Computed values

Task: estimate the PBE0-D3(BJ)/SMD//B3LYP-D4 result for the aqueous reaction Si(OH)2(OSiH3)(C(CH3)3) + HF → SiF(OH)2(C(CH3)3) + SiH3(OH) (undissociated molecules at 1 mol/L in pure water, no explicit solvent) (remark: checked against only a few measurements; the continuum hydrates HF too weakly).
Answer: reaction Gibbs energy Δ_rG at 25 °C -32.2 kJ mol⁻¹

Task: estimate the r2SCAN+rVV10 result for Be/O co-substituted B1-AlN (Be on 2.08% of cation sites, O on 2.08% of anion sites) (unstressed, disorder represented by a single Al₄₇BeN₄₇O quasirandom cell).
Answer: O effective coordination number 5.3 and average bond distance of O to its bonded neighbors 2.032 angstrom

Task: estimate the B2GP-PLYP-D3(BJ)//ωB97X-D3(BJ) result for the gas-phase ion-pair formation e⁻ + InH(OtBu) → In(OtBu)⁺ + H⁻ + e⁻ (remark: not checked against measurements).
Answer: reaction threshold energy from thermochemistry at 0 K 8.47 eV

Q: What does r2SCAN+rVV10 give for a C DB with three Si nearest neighbours near the interface of SiO₂/4H-SiC, polar faces (0.8 Å into the 4H-SiC from interface 2, the C face, (000-1), of 4H-SiC against SiO2, total charge 0, reaction: C• + H2 → C-H + H) (remark: one path at one site in one model; the products have a lower arrangement; the same calculation in HSE06 missed its lab check)?
A: The reverse energy barrier is 0.15 eV and the energy of reaction (final minus initial state) is -0.10 eV.

Q: What does r2SCAN+rVV10 give for the band of the torsion of OH bonded to Si (one mode per cell) at the reacting site before the step O-H* + SiMe3(NMe2) → O-SiMe2(NMe2)* + CH4 on amorphous SiO2 with 4.1 OH per nm² (1.5 nm² cell) (remark: such values missed their lab check in r2SCAN+rVV10; one small patch, and a learned potential made the glass; less sure, as it couples to atoms that were held)?
A: The harm. freq. is 504 cm-1 and the vibrational wavenumber in the harmonic approximation with hydrogen exchanged for deuterium is 365 cm-1.

Q: What does rev-vdW-DF2 give for Cl in place of one Ti atom 4.7 Å below the Si-terminated C54-TiSi2(111) surface (axes a < b < c, Cl relaxes off the site) (remark: the clean surface is partly reconstructed)?
A: The h_Cl above the clean-surface top atomic plane is -5.21 angstrom, the Cl displacement from the ideal lattice site is 1.01 angstrom, the nearest Cl–Si separation is 2.29 angstrom, the nearest Cl–Ti separation is 2.47 angstrom, the Cl Bader charge is -0.86 e and the maximum host-atom displacement is 0.46 angstrom.

Task: estimate the HSE06 on r2SCAN geometries result for a Zn atom (neighbours O at 1.88, 1.91 and 1.97 Å; nearest metal Ga at 2.88 Å; 2.0 Å from the defect) at an O vacancy (charge +1; the missing O was bonded to 1 Ga and 3 Zn; nearest metals Ga at 1.6 Å, Zn at 2.0 Å, Zn at 2.1 Å, Zn at 2.3 Å and Zn at 3.3 Å) in amorphous In-Ga-Zn-O (In:Ga:Zn = 1:1:2) (remark: a learned potential made the glass; this form is never the stable one in HSE06).
Answer: spin-up minus spin-down s-electron count in the atomic PAW sphere 0.006 electrons, p-electron spin moment of the atom within its PAW sphere 0.018 electrons and d spin density integrated over the atom's PAW sphere 0.016 electrons

Task: estimate the ωB97M-V//r2SCAN+rVV10 result for the reaction CF3COOH → O2CCF3* + H* on amorphous Al₂O₃ surface bearing 7.2 OH groups per nm² (supercell area of 1.11 nm²) (remark: not checked against measurements; one patch of a glass that a learned potential made; other bonds change too; the product is barely a minimum; the slab has a lower form).
Answer: reaction energy from the separated reactants to the adsorbed products -1.22 eV

Task: estimate the scalar-relativistic LDA result for a single gas-phase pair of neutral Ag and Sb atoms (lowest-energy state found, with respect to the isolated atoms) (remark: not checked against measurements).
Answer: interatomic potential at 1.4 Å 44.22 eV, interatomic potential at 1.5 Å 27.49 eV, interatomic potential at 1.6 Å 16.68 eV, interatomic potential at 1.8 Å 5.109 eV, interatomic potential at 2 Å 0.239 eV and interatomic potential at 2.2 Å -1.699 eV

Q: What does ωB97M-V/C-PCM//B3LYP-D4 give for the aqueous cleavage of the Si-O bond of Si(OH)-O at a bridgehead of the cage Si(OSiH2O)3SiH (a cluster model of SiO2) by water (3 further explicit waters, in pure water, associative path) (remark: this method missed its lab check; the change with temperature is unreliable)?
A: The lg(k/s⁻¹) per bond from Eyring theory in pure H2O at 80 °C is -4.3 and the lg(k/s⁻¹) per bond from Eyring theory in pure H2O at 160 °C is -3.0.

Q: What does HSE06 give for the B_C–V_C center in carbon (C) (No. 227) (charge 0, spin 1/2, about Cs symmetry, nucleus: B with 3 C at 1.55 Å, part of the defect, 2.69 Å from the atom with the most spin) (remark: may be spin-contaminated)?
A: The ¹¹B nuclear quadrupole coupling eQV_zz/h is 5.11 MHz, the η_Q is 0.02, the integrated spin magnetization in the atom's Voronoi volume is -0.011 electrons, the site-projected net spin of s character (PAW sphere) is -0.001 electrons and the atomic p spin population ρ_p (PAW sphere) is -0.009 electrons.

Q: What does HSE06 on r2SCAN geometries give for an O atom (bonded to 1 In and 3 Zn; 3.47 Å from the defect) at interstitial H (charge -1; as a hydroxyl; nearest metals Zn at 2.2 Å, In at 2.6 Å, Zn at 2.9 Å, In at 3.1 Å and In at 3.1 Å) in In-Zn-O in the amorphous phase (In:Zn at. ratio 2:1) (remark: such values missed their lab check; a learned potential made the glass; the structure isn't a minimum in HSE06; it may ionize in a larger cell; metals trap two of the electrons, and in HSE06 such forms are almost never as stable as charge +1; includes a lasting rearrangement of the glass)?
A: The C_Q (e²qQ/h) of ¹⁷O is -1.22 MHz.